First-principles data

formula	space group	system	functional	remark	result
1T-NbS$_2$	-	vanadium-for-Nb substitution, substituted fraction x = 1/9	mBEEF	-	density of states within about 0.4 eV of the Fermi level 0.424 states/eV per atom; spin polarisation near the Fermi level 1.60 %; largest spin moment on one atom 1.970 μB
Ag$_2$BaCuF$_8$	I$\bar{4}$, No. 82	neutral Ag monovacancy (4-fold site), supercell size: 24 atoms, reference: pure elements	r²SCAN+rVV10	doubtful: it includes the strain energy of another functional's geometry	defect formation energy 4.4 eV
Ba$_2$BiSbZn	Cmc2$_1$, No. 36	-	PET-OMat-S (machine-learned potential)	-	volume 38 Å³ per atom
HfCu4Zn4	I4/mmm	-	PET-OMat-S (machine-learned potential)	doubtful: it relaxed to a cell whose proportions differ from the given one's by over 8%	energy of formation -0.1 eV per atom
(010)-oriented Cu$_5$PtSc$_6$ surface	Cmmm, No. 65	film thickness 6.8 Å	r²SCAN	-	density of states within about 0.2 eV of the Fermi level 0.812 states/eV per atom
BaAuCu	P-6m2	-	HSE06	doubtful	density of states within about 0.4 eV of the Fermi level 0.328 states/eV per atom
(010)-oriented In$_6$Mg$_5$Sr surface	Cmmm, No. 65	film thickness 7.1 Å	PBEsol	-	work function 3.9 eV
K6CdTe4	P63mc	neutral Cd vacancy, 44-atom cell	r²SCAN	-	net spin moment of the cell 2 μB; largest spin moment on one atom 0.313 μB
Ag2CoAlF7 weberite	-	O_F (next to 2 Co), 1 in 28	HSE06	doubtful: two programs disagree under PBEsol	calculated gap between filled and empty levels 2.043 eV
InBi	P4/nmm	Se substituting for In, 1 in 16	HSE06	-	density of states within about 0.4 eV of the Fermi level 0.329 states/eV per atom
YInV2O8	I-4m2	-	HISS	-	calculated smallest direct gap 5.049 eV; hole mass (harmonic mean over directions) 3.824 m_e
Nb3Pd	Cmmm	(010) surface, 6.6 Å film	CHGNet 0.3.0 (machine-learned potential)	-	surface energy 1.6 J/m²